Calculated properties

| crystal | space group | system | lab value | functional | result |
|---|---|---|---|---|---|
| triclinic MoLaO5 | P-1 | - | - | r2SCAN | net magnetization 0.0 μB per atom |
| CsH | Pm-3m | atoms: as cut | CsH (Fm-3m): band gap = 4.4 eV (at zero pressure) | G0W0@r2SCAN | calculated G0W0 band gap 4.90 eV |
| triclinic Mo6LiNa3Se8 | P-1 | - | - | r2SCAN | atomic volume 20 Å³/atom |
| trigonal Sn2Ca3As2Se2 | P-3m1 | - | - | r2SCAN | net magnetization 0.0 μB per atom |
| tetragonal BeZnO2 | I-42d | (103)-oriented surface | - | r2SCAN | specific surface energy 1.6 J/m2 |
| cubic BiNa3O3 | I-43m | (310)-oriented surface | - | r2SCAN | specific surface energy 0.4 J/m2 |
| tetragonal Tl2LaSr | P4/mmm | - | - | r2SCAN | ρ_calc 8.15 g/cm^3; decomposition energy (negative if stable) 6 meV per atom; atomisation energy per atom 2.99 eV atom⁻¹; N(E_F) 0.61 per eV per atom |
| monoclinic Mn4Cr8Si23 | C2 | - | - | r2SCAN | ρ_calc 5.24 g/cm^3; atomisation energy per atom 4.46 eV atom⁻¹ |
| tetragonal WY2N2 | P4/nmm | (001)-oriented surface | - | r2SCAN | specific surface energy 1.2 J/m2 |
| tetragonal Be2HgTe3 | I-4m2 | - | - | r2SCAN+rVV10 | ρ_calc 6.38 g/cm^3; atomisation energy per atom 2.98 eV atom⁻¹ |
| cubic AlPdBa | P213 | (210)-oriented surface | - | r2SCAN | E_vac − E_F 3.0 eV |
| Ba2Ge2BN | P21/m | - | - | r2SCAN+rVV10 | formation energy from the elements -1.0 eV atom⁻¹ |